Computed values

isolated neutral Si–Sb atom pair, lowest state found, head-on (180° c.m. scattering), c.m. energies / scalar-relativistic LDA (remark: not checked against measurements; the basis may hold a barely bound electron too tightly) / minimum internuclear distance at a collision energy of 3000 eV: 0.3727 Å
AlMe3 adsorbed on bare β-Mo2N(001), non-dissociative adsorption, θ = 0.69 nm⁻² / vdW-DF2 (remark: the same calculation in r2SCAN+rVV10 missed its lab check; counts from the monomer, though the vapour can be largely dimers; the surface is metastable, as it has a lower form) / adsorption energy E_ads (negative = exothermic): -1.26 eV